DFT results

1. trigonal Ca2 I6 Pb1 (P-31m, no. 162), neutral Pb-on-Ca antisite defect (PbCa), 27-atom cell, from the pure elements: HSE06+D3(BJ) (remark: doubtful: it includes the strain energy of another functional's geometry) formation energy 3.4 eV
2. D019 Mg3Y, neutral Mg interstitial (Mg_i), 24-atom cell, Mg-rich: LDA (remark: doubtful: it includes the strain energy of another functional's geometry) formation energy 1.2 eV
3. tetragonal Ba1 Ca1 Ge2 Rh2 (P4mm, no. 99), neutral Ge-on-Rh antisite defect (GeRh), 24-atom cell, from the pure elements: r2SCAN+SOC (remark: doubtful: it includes the strain energy of another functional's geometry) formation energy 2.3 eV
4. trigonal C2 Nb1 Ta1 Ti2 (P3m1, no. 156), neutral Nb vacancy (VNb) (site 1 of 2), 48-atom cell, from the pure elements: r2SCAN+SOC (remark: doubtful: it includes the strain energy of another functional's geometry) formation energy 5.3 eV
5. orthorhombic Ag7 Cu1 (Cmmm, no. 65), neutral Cu vacancy (VCu), 32-atom cell, Ag-rich: PBEsol formation energy 0.9 eV
6. Cd5ZnSe6 (P1), neutral Se vacancy (site 5 of 6), 24-atom cell, from the pure elements: r2SCAN formation energy 2.9 eV
7. MgZnO2 (Pmc21), neutral O vacancy (site 1 of 2), 32-atom cell, from the pure elements: LDA (remark: doubtful: it includes the strain energy of another functional's geometry) formation energy 5.6 eV
8. cubic Hf4 O1 (Pm-3m, no. 221), neutral O vacancy (VO), 40-atom cell, Hf-rich: vdW-DF3-opt1 (remark: doubtful: it includes the strain energy of another functional's geometry) formation energy 0.4 eV